Calculated properties

Formula	Symmetry	System	Method	Remark	Result
the reaction WCl5* + AlH3* → AlH3Cl* + WCl4* on W(110)	-	-	harmonic transition-state theory on rev-vdW-DF2	this method missed its lab check on barriers; the barrier may be far too high, as the path may not begin at the reactant's lowest pose; only an estimate, as no saddle converged	log10 of the forward rate constant in s⁻¹ at 200 °C, per site at unit coverages -0.3; log10 of the forward rate constant in s⁻¹ at 300 °C, per site at unit coverages 1.9; log10 of the forward rate constant in s⁻¹ at 400 °C, per site at unit coverages 3.6; base-10 logarithm of the per-site reverse rate constant in s⁻¹ at 300 °C and unit coverages -5.1
Rh	Fm-3m	free-standing 0.76 nm thick (100) film, 4 atomic layers, with 6.9 H atoms/nm² adsorbed in an ordered layer on the top face	DFT (r2SCAN)	magnetic here, unlike the bulk, perhaps spuriously	geometry-optimised interlayer separation (layers 1 and 2 from the top) 1.849 Å; geometry-optimised interlayer separation (layers 2 and 3 from the top) 1.922 Å; geometry-optimised interlayer separation (layers 3 and 4 from the top) 1.832 Å
isolated system of one neutral chromium atom and one neutral silver atom	-	head-on impact, CM-frame energies, lowest electronic state obtained	scalar-relativistic Hartree-Fock	not checked against measurements	minimum internuclear distance at a collision energy of 1000 eV 0.604 Å; minimum internuclear distance at a collision energy of 3000 eV 0.4216 Å
the gas-phase dissociative electron attachment e⁻ + C2H5Cl → CH2Cl + CH3⁻	-	parent molecule: chloroethane	ωB97M-V//ωB97X-D3(BJ)	not checked against measurements	thermochemical threshold at 0 K 3.73 eV
the aqueous conversion of [Si(C2H4NO2)2(OH)4]²⁻ (octahedral, singlet, ligand bound by 2 amine N) to [SiO(C2H4NO2)2(OH)2]²⁻ (trigonal bipyramidal, singlet, ligand bound by 2 amine N)	-	balanced by liquid water; ligand, in any protonation state: glycinate	LC-ωPBE-D3(BJ)/SMD//B3LYP-D4 with no outer waters	not checked against measurements	standard Gibbs free energy change at 25 °C 6.5 kJ mol⁻¹
gas-phase dissociative electron attachment e⁻ + ZrEtCl3 → ZrEtCl2⁻ (rearranged) + Cl	-	-	r2SCAN-D4//ωB97X-D3(BJ)	not checked against measurements; a ground state's spin is unsure	thermochemical threshold at 0 K 4.19 eV
amorphous 1:1:4 indium-gallium-zinc oxide	-	O atom (bonded to 1 Ga and 3 Zn; 3.78 Å from the defect) at interstitial H (charge -1; as a hydroxyl; nearest metals Zn at 2.5 Å, Zn at 2.5 Å, Zn at 2.5 Å, Zn at 2.6 Å and Zn at 3.1 Å)	LAK on r2SCAN geometries	such values missed their lab check; a learned potential made the glass; metals trap two of the electrons, and in HSE06 such forms are almost never as stable as charge +1	C_Q(¹⁷O) 2.28 MHz
amorphous HfO2 with 6.7 OH per 100 Å² of surface	-	reaction O-H* + HfCl4 → O-HfCl3* + HCl at a full inhibitor layer of acetic acid (bound by AcOH + OH* → C2H3O2* + H2O; 6.7 per nm²), less one molecule per cell,, 1.19 nm² supercell, gas pressure 10 Pa	transition-state theory on r2SCAN+rVV10	not checked against measurements; from a constrained structure, not a true saddle; one patch of a glass that a learned potential made; with estimated vibrations	kB T² d ln k/dT for the reaction from the adsorbed state at 250 °C 1.45 eV; log10 of the prefactor of the reaction from the adsorbed state in s⁻¹ at 250 °C 13.1; lg(k/s⁻¹) for the reaction starting from the adsorbed state, 250 °C -0.9; log10 of the reaction probability at 250 °C -3.4
the gas-phase reaction TiCp(OMe)3 + HF → TiCpF(OMe)2 + MeOH	-	-	ωB97M(2)//PBE0-D3(BJ)	not checked against measurements; the reactants first form a complex; the barrier from the reactants' complex may be much higher	enthalpy of activation at 298 K (one step, relative to separated reactants) -16.0 kJ mol⁻¹
Rh_i in amorphous Al2O3	-	average of the lowest-energy sites of the cells	r2SCAN+rVV10 on r2SCAN geometries	not checked against measurements; a learned potential made the glass	(+3/+2) level relative to the valence band maximum 0.57 eV; (+2/+1) level relative to the valence band maximum 1.44 eV; (+1/0) level relative to the valence band maximum 2.51 eV; (0/−1) level relative to the valence band maximum 2.91 eV
Cu2O(100) with 5.6 bridging OH per nm² (a model of copper's native oxide)	-	HfCl4 adsorbed on a full inhibitor layer of butanethiol (bound by BuSH + OH* → C4H9S* + H2O; 5.6 per nm²), 1.43 nm² cell, gas at 10 Pa	transition-state theory on rev-vdW-DF2//r2SCAN+rVV10	not checked against measurements; with estimated vibrations	log10 θeq of the intact molecule at 250 °C, neglecting reactions -10.7
O vacancy near the interface of Hf0.5Zr0.5O2/SiO2 on the (001) surface of Si	-	4.7 Å into the amorphous Hf0.5Zr0.5O2 from interface 3, the second interface of SiO2 with Hf0.5Zr0.5O2, at a site bonded to 2 Hf + 1 Zr	TASK	one site in one model; includes a wider rearrangement of the stack; not converged with the cell's size; a lower structure may be missing; the same calculation in HSE06 missed its lab check	effective U for charge state +1 -0.65 eV